compound; space group; case; method; result; observed
W2N (ditungsten nitride); P6_3/mmc; (0001) plane strained biaxially by -0.8%; DFT (r2SCAN); strain component in the direction normal to (0001) 0.478 %; -
SnBrI; C2/m; -; hybrid DFT (HSE06); calculated Eg^dir 2.566 eV; -
Sc2SeP; R-3m; -; hybrid DFT (HSE06); "density of states N(E) averaged over approximately EF ± 0.2 eV 0.318 states/eV per atom; mean magnitude of the group velocity on the Fermi surface 6.714 10⁵ m/s"; -
MgTa2C; R3m; -; MACE-MPA-0 (machine-learned potential); "elastic stiffness coefficient c44 39.86 GPa; Poisson's ratio (Hill) 0.316; longitudinal sound velocity vl (polycrystalline) 4.452 km s⁻¹; shear sound speed (polycrystalline) 2.307 km s⁻¹; elastic Debye temperature θD 308.2 K"; -
zinc-blende aluminium phosphide; -; uniaxially strained by +3.6% along [111], zero transverse strain; LC-ωPBE; calculated Eg 6.68 eV; unstrained AlP (F-43m): band gap = 2.45 eV (300 K)
BaRuIrAs2; I-4m2; -; DFT-PBEsol; heat of formation -0.70 eV/atom; -
PtPd4Bi; C2/m; -; hybrid DFT (HSE06); density of states N(E) averaged over approximately EF ± 0.4 eV 0.455 states/eV per atom; -
cubic Laves phase NbCr2; -; -; OFR2; density of states N(E) averaged over approximately EF ± 0.2 eV 1.089 states/eV per atom; -